- N-covered Al(110) at a coverage of 8.9 N atoms/nm², starting from the clean surface, 0.90 nm^2 surface supercell: r2SCAN+rVV10 (remark: a rebuilt layer, which a real surface needn't reach; from a provisional projection) mean ICOHP of the intact back bonds to Al before the modification (surface Al bonded to 1 N of the added atoms) -1.74 eV, mean ICOHP of the intact back bonds to Al after the modification (surface Al bonded to 1 N of the added atoms) -1.74 eV
- S adsorbed on clean RuAl(110), coverage 16.0 nm⁻², 1.00 nm^2 surface supercell: r2SCAN+rVV10 (remark: a rebuilt layer, which a real surface needn't reach; from a provisional projection; r2SCAN+rVV10's magnetism here may be an artefact) mean ICOHP of the intact back bonds to Al before the modification (surface Ru bonded to 2 S of the added atoms) -1.74 eV, mean ICOHP of the intact back bonds to Al after the modification (surface Ru bonded to 2 S of the added atoms) -1.58 eV
- Cl adsorbed on clean NiAl(110), coverage 1.1 nm⁻², 0.92 nm^2 surface supercell: r2SCAN+rVV10 (remark: from a provisional projection) mean ICOHP of the intact back bonds to Al before the modification (surface Ni bonded to 1 Cl of the added atoms) -1.56 eV, mean ICOHP of the intact back bonds to Al after the modification (surface Ni bonded to 1 Cl of the added atoms) -1.41 eV